First-principles data

| Formula | Symmetry | System | Theory | Bulk modulus [GPa] | experiment |
|---|---|---|---|---|---|
| Ga3As2P | #156 | at the lattice parameters of In3As2P | GFN1-xTB (tight binding) | 27 | - |
| W2GeSi | #187 | - | GGA-PBEsol | 224 | - |
| SnAl2ZnO6 | #164 | - | PBE+D3(BJ) | 90 | - |
| W3Cr2N5 | #187 | - | PET-OMat-S (machine-learned potential) | 232 | - |
| alpha-Ti | P63/mmc | - | GGA-PBEsol | 119 | bulk modulus = 106 GPa (hcp) |
| B2 RuGa | #221 | - | MACE-MPA-0 (machine-learned potential) | 189 | - |
| SnGe2SiO8 | Cmm2 | - | MACE-MPA-0+D3(BJ) (machine-learned potential) | 225 | - |
| NbSiC2 | #160 | - | PET-OMat-S (machine-learned potential) | 184 | - |
| Ga3InTeSe3 | #156 | - | MACE-MPA-0+D3(BJ) (machine-learned potential) | 29 | - |
| Ni3Co3Mo2 | #99 | - | SevenNet-0 (machine-learned potential) | 249 | - |
| AlGaAs2 | #115 | - | GFN1-xTB (tight binding) | 62 | - |
| Zn5LiO3F5 | #160 | - | SevenNet-0 (machine-learned potential) | 94 | - |
| NbTiCN | #8 | - | PET-MAD-S 1.6 (machine-learned potential) | 253 | - |
| ZnMg3O4 | #221 | - | LDA | 176 | - |
| InScN2 | #156 | - | GGA-PBE | 129 | - |
| Ta4Si3Ge | Pmmm | - | PET-OMat-S (machine-learned potential) | 168 | - |